Calculated properties

DD-r2SCAN gives Ge on Cd's site in zinc-blende CdTe (F-43m) (net spin 0 μB at charge +2 and 1 μB at charge +1) (remark: such values missed their lab check) a 0 K emission peak width (FWHM) for capture of a CBM electron by the +2 charge state of 0.18 eV and a photoluminescence linewidth at 0 K for recombination of a valence-band hole with the defect in charge state +1 of 0.16 eV. HSE06 gives technetium at the titanium position (TcTi) in rutile TiO2 (P4_2/mnm, #136) (μ_tot(q = 0) = 3 μB, μ_tot(q = -1) = 2 μB) (remark: depends on the cell's size; the host also self-traps holes; such values missed their lab check) a photoluminescence linewidth at 0 K for recombination of a valence-band hole with the defect in charge state -1 of 0.50 eV. HSE06 gives an indium substitutional paired with the vacancy (InGe–VGe) in diamond-cubic Ge (Fd-3m, #227) (μ_tot(q = 0) = 1 μB, μ_tot(q = -1) = 0 μB) (remark: it has rearranged away from the named sites; a lower electronic state was found; the spin is unsure; depends on the cell's size; such values missed their lab check) a 0 K emission peak width (FWHM) for capture of a CBM electron by the 0 charge state of 0.05 eV and a photoluminescence linewidth at 0 K for recombination of a valence-band hole with the defect in charge state -1 of 0.04 eV. DD-r2SCAN predicts that Ir on In's site in bixbyite In2O3 (Ia-3) (on the In site with 6 O neighbours at a mean 2.18 Å, net spin 3 μB at charge +3 and 2 μB at charge +2) (remark: such values missed their lab check) has a 0 K emission peak width (FWHM) for capture of a CBM electron by the +3 charge state of 0.41 eV. HSE06 predicts that Be on C's site next to a vacancy of C in C (Fd-3m) (net spin 1 μB at charge +1 and 0 μB at charge 0) (remark: such values missed their lab check) has a 0 K emission peak width (FWHM) for capture of a CBM electron by the +1 charge state of 0.25 eV. r2SCAN predicts that phosphorus at the nitrogen position paired with the hydrogen interstitial (P_N–H_i) in hexagonal GaN (total magnetization (μB): 1 for q = 0, 0 for q = -1, metastable minimum for q = 0) (remark: one charge is never the lowest (negative U); such values missed their lab check) has a photoluminescence linewidth at 0 K for recombination of a valence-band hole with the defect in charge state -1 of 0.34 eV. HISS predicts that a tin substitutional paired with a tellurium substitutional (SnSi–TeSi) in diamond cubic Si (Fd-3m, #227) (μ_tot(q = +1) = 1 μB, μ_tot(q = 0) = 0 μB) (remark: depends on the cell's size; such values missed their lab check) has a 0 K emission peak width (FWHM) for capture of a CBM electron by the +1 charge state of 0.04 eV and a photoluminescence linewidth at 0 K for recombination of a valence-band hole with the defect in charge state 0 of 0.05 eV. r2SCAN predicts that strontium at the hafnium position paired with an oxygen-site vacancy (SrHf–VO) in baddeleyite-type HfO2 (on O bonded to 3 Hf at 2.08 Å on average, magnetization 0 μB per cell at charge +2 and 1 μB per cell at charge +1, not the lowest-energy form at charge +1) (remark: one charge is never the lowest (negative U); the host also self-traps holes; such values missed their lab check) has a photoluminescence linewidth at 0 K for recombination of a valence-band hole with the defect in charge state +1 of 0.50 eV. r2SCAN gives tin at the lanthanum position (SnLa) in hexagonal La2O3 (total magnetization (μB): 0 for q = +1, 1 for q = 0, metastable minimum for q = +1) (remark: one charge is never the lowest (negative U); the host also self-traps holes; such values missed their lab check) a photoluminescence linewidth at 0 K for recombination of a valence-band hole with the defect in charge state 0 of 0.45 eV. HISS gives the hydrogen interstitial (H_i) in c-BN (μ_tot(q = +1) = 0 μB, μ_tot(q = 0) = 1 μB) (remark: such values missed their lab check) a 0 K emission peak width (FWHM) for capture of a CBM electron by the +1 charge state of 0.69 eV and a photoluminescence linewidth at 0 K for recombination of a valence-band hole with the defect in charge state 0 of 0.67 eV. HSE06 gives Ta on Ga's site in CuAu-I ordered InGaAs2 (P-4m2) (net spin 0 μB at charge +2 and 1 μB at charge +1) (remark: such values missed their lab check) a 0 K emission peak width (FWHM) for capture of a CBM electron by the +2 charge state of 0.12 eV. HSE06 gives palladium at the gallium position (PdGa) in zinc-blende GaP (F-43m, #216) (μ_tot(q = -2) = 1 μB, μ_tot(q = -3) = 0 μB) (remark: such values missed their lab check) a photoluminescence linewidth at 0 K for recombination of a valence-band hole with the defect in charge state -3 of 0.14 eV.